According to rev-vdW-DF2 with HSE06 band edges, the point defect Be(Zr) in ferroelectric orthorhombic zirconia (with the pure elements as reservoirs) (remark: not checked against measurements) has a midgap formation energy of 5.17 eV and a defect charge state q (EF at midgap) of -2 e.
According to r²SCAN with HSE06 band edges, the point defect Mg(i) in cubic boron nitride [F-43m, #216] (with the pure elements as reservoirs) (remark: a lower state may be missing; not checked against measurements) has a midgap formation energy of 13.18 eV and a defect charge state q (EF at midgap) of 2 e.
According to rev-vdW-DF2 with HSE06 band edges, the point defect Cd(C) in 4H-silicon carbide [P6_3mc, #186] (on the 2b site with 4 Si neighbours at a mean 1.88 Å, with the pure elements as reservoirs) (remark: not converged with the cell's size; not checked against measurements) has a midgap formation energy of 9.25 eV and a defect charge state q (EF at midgap) of 1 e.